Computed values

* Ag$_2$CuTe$_4$V in P$\bar{4}$2m, mobile electrons: r2SCAN + spin-orbit coupling (remark: The undoped crystal's own electrons and holes change the coefficient by 10 μV/K or more up to 10¹⁹ per cm³ at 600 K and up to 10²⁰ at 900 K, and the second set's often at heavier doping and lower temperature too. Those values, of which some even have their sign reversed, hang on the gap, and on giving electrons and holes the same relaxation time. r2SCAN usually makes a gap too narrow) Seebeck coefficient at 600 K and a carrier concentration of 1e+18 cm⁻³ 192 μV/K, Seebeck coefficient at 600 K and a carrier concentration of 1e+19 cm⁻³ -528 μV/K, Seebeck coefficient at 600 K and a carrier concentration of 1e+20 cm⁻³ -405 μV/K, Seebeck coefficient at 600 K and a carrier concentration of 1e+21 cm⁻³ -216 μV/K
* rhombohedral lanthanum gallate in R$\bar{3}$c, mobile electrons: r2SCAN + spin-orbit coupling Seebeck coefficient at 600 K and a carrier concentration of 1e+18 cm⁻³ -492 μV/K, Seebeck coefficient at 600 K and a carrier concentration of 1e+19 cm⁻³ -296 μV/K, Seebeck coefficient at 600 K and a carrier concentration of 1e+20 cm⁻³ -123 μV/K, Seebeck coefficient at 600 K and a carrier concentration of 1e+21 cm⁻³ -41 μV/K
* ZnInGaTeS3 in P1, holes: HSE06 + spin-orbit coupling Seebeck coefficient at 600 K and a carrier concentration of 1e+18 cm⁻³ 681 μV/K, Seebeck coefficient at 600 K and a carrier concentration of 1e+19 cm⁻³ 484 μV/K, Seebeck coefficient at 600 K and a carrier concentration of 1e+20 cm⁻³ 292 μV/K, Seebeck coefficient at 600 K and a carrier concentration of 1e+21 cm⁻³ 124 μV/K
* Na2Ba2B10O17(OH)2 in C2, holes: r2SCAN + spin-orbit coupling (remark: The holes are so heavy that they may hop rather than move in bands, which the calculation assumes) Seebeck coefficient at 600 K and a carrier concentration of 1e+18 cm⁻³ 752 μV/K, Seebeck coefficient at 600 K and a carrier concentration of 1e+19 cm⁻³ 554 μV/K, Seebeck coefficient at 600 K and a carrier concentration of 1e+20 cm⁻³ 354 μV/K, Seebeck coefficient at 600 K and a carrier concentration of 1e+21 cm⁻³ 144 μV/K
* InO$_5$SrTa in C2/c, mobile holes (h⁺): r2SCAN + spin-orbit coupling Seebeck coefficient at 600 K and a carrier concentration of 1e+18 cm⁻³ 762 μV/K, Seebeck coefficient at 600 K and a carrier concentration of 1e+19 cm⁻³ 564 μV/K, Seebeck coefficient at 600 K and a carrier concentration of 1e+20 cm⁻³ 366 μV/K, Seebeck coefficient at 600 K and a carrier concentration of 1e+21 cm⁻³ 171 μV/K
* Ag2CdSiSe2S2 in C2, electrons: HSE06 + spin-orbit coupling Seebeck coefficient at 600 K and a carrier concentration of 1e+18 cm⁻³ -371 μV/K, Seebeck coefficient at 600 K and a carrier concentration of 1e+19 cm⁻³ -185 μV/K, Seebeck coefficient at 600 K and a carrier concentration of 1e+20 cm⁻³ -59 μV/K
* BiGeTe$_3$ in P$\bar{3}$1m, mobile holes (h⁺): HSE06 + spin-orbit coupling Seebeck coefficient at 600 K and a carrier concentration of 1e+18 cm⁻³ -33 μV/K, Seebeck coefficient at 600 K and a carrier concentration of 1e+19 cm⁻³ 239 μV/K, Seebeck coefficient at 600 K and a carrier concentration of 1e+20 cm⁻³ 170 μV/K, Seebeck coefficient at 600 K and a carrier concentration of 1e+21 cm⁻³ 64 μV/K
* ordered Ge$_{0.25}$Si$_{0.75}$ in P$\bar{4}$m2, mobile holes (h⁺): HSE06 + spin-orbit coupling Seebeck coefficient at 600 K and a carrier concentration of 1e+18 cm⁻³ 576 μV/K, Seebeck coefficient at 600 K and a carrier concentration of 1e+19 cm⁻³ 380 μV/K, Seebeck coefficient at 600 K and a carrier concentration of 1e+20 cm⁻³ 200 μV/K, Seebeck coefficient at 600 K and a carrier concentration of 1e+21 cm⁻³ 64 μV/K